First-principles data

cubic Sr2HfGeO6 (space group Fm-3m) was studied in PBEsol+U (remark: without LO-TO splitting), where its ω_max(Γ) equals 836 cm⁻¹.

cubic LiSrHfBiO6 (space group F-43m) was studied in PET-OMAD-S+D3(BJ) (machine-learned potential) (remark: without LO-TO splitting), where its ω_max(Γ) equals 837 cm⁻¹.